[GGA-PBEsol] Ti4RhPd (P4/mmm), -1% biaxial strain in the (001) plane: frequency of the lowest Γ-point optical mode (negative values denote imaginary frequencies) = 104.2 cm⁻¹
[HSE] LaAgSb (P63/mmc): formation energy from the elements = -0.89 eV per atom
[PBEsol+D3(BJ)] NaInTe2 (P-4m2): frequency of the lowest Γ-point optical mode (negative values denote imaginary frequencies) = 25.16 cm⁻¹
[PET-OMat-S (machine-learned potential)] ZnGa2SnN4 (Pmm2): G_H = 81.70 GPa, Hill-averaged Young's modulus = 205.4 GPa, ν_H = 0.257, polycrystalline longitudinal elastic wave velocity v_l = 6.393 km s⁻¹, polycrystalline transverse sound velocity = 3.654 km s⁻¹, Debye temperature from elastic wave velocities = 515.8 K
[HSE] L1₁-ordered PtCu (remark: without LO-TO splitting): maximum zone-center phonon frequency (no LO-TO splitting) = 225 cm⁻¹
[HSE] LaAuGa2Al4 (P4/mmm) (remark: without LO-TO splitting): maximum zone-center phonon frequency (no LO-TO splitting) = 345 cm⁻¹
[GGA-PBEsol] RbN3 (P4/mmm), on the lattice of CsN3: computed lowest direct band-gap energy E_dir = 3.679 eV
[r²SCAN] Fe5As (Cmmm) (remark: doubtful: it relaxed to a cell whose proportions differ from the given one's by over 8%): formation energy from the elements = -0.01 eV per atom